Computed values

We ran r²SCAN+rVV10 on a neutral O atom on P's site in bare GaP(110) surface (surface cell area 1.25 nm²) (remark: this method missed its lab check; includes a rearrangement of the surface) and found that its total-energy difference E$_{3rd}$ layer − E$_{6th}$ layer is -0.02 eV and its E$_{seg}$(6→4), negative = favourable is -0.13 eV.